Simulation summary

| compound | symmetry | method | volume [A^3/atom] |
|---|---|---|---|
| TaMoC2 | P4/mmm | AM05 | 10.5 |